VSe2H [R3m, No. 160], two-dimensional crystal, layer count 1 by HSE06+D3(BJ) → CBM depth below vacuum 4.0 eV
MgZnHf2N4 [C2, No. 5] by HSE06 → median energy of optical excitations 7.743 eV, mixing enthalpy with respect to I-42d ZnHfN2 and I-42d MgHfN2 -0.103 meV atom⁻¹
Mg2LaY2 (001) [Cmcm, No. 63], thickness t = 8.2 Å by PBEsol → vacuum work function 3.4 eV
Ta3GeN [Cmcm, No. 63], As on the Ge site (As(Ge)), 1 out of 6 by r2SCAN → substitutional energy 0.1 eV